orthorhombic Al2SiS (Pna21, orthorhombic)
functional: r2SCAN
formation energy per atom: -0.44 eV per atom

trigonal V2CH (P-3m1, trigonal)
functional: r2SCAN
magnetic moment per atom: 0.00 μB per atom

trigonal Li2Cu5S5 (P3m1, trigonal), spin polarisation off
functional: r2SCAN
formation energy per atom: -0.55 eV per atom

chalcopyrite CdSiAs2
functional: r2SCAN
average volume per atom: 23.9 Å³/atom